First-principles data

According to DFT-HSE06, an Al atom (bonded to 5 O at 1.82 to 1.92 Å; 4.6 Å from the defect's centre; 2.2 Å into the amorphous Al2O3 from the interface) at an O vacancy with added H (charge +3; 2.6 Å into the amorphous Al2O3 from the interface) in a stack of non-crystalline Al2O3 layer over a non-crystalline InGaZn4O7 underlayer (remark: one small model of the interface; includes a wider rearrangement of the stack; atoms move off their sites; the passivant doesn't stay bonded at the defect) has a ground-state intrinsic atomic orbital charge q_IAO of Al of 1.25 e.
According to DFT-HSE06, an Al atom (bonded to 1 H at 1.76 Å and 4 N at 1.94 to 1.99 Å; bonded to the added H; 4.0 Å into the Al0.25Ga0.75N from the interface at the N face (000-1) of Al0.25Ga0.75N) at interstitial H (charge -1; 4.6 Å into the Al0.25Ga0.75N from the interface at the N face (000-1) of Al0.25Ga0.75N) in a stack of Si3N4/Al0.25Ga0.75N (polar faces) (remark: one small model of the interface) has a ground-state intrinsic atomic orbital charge q_IAO of Al of 1.03 e.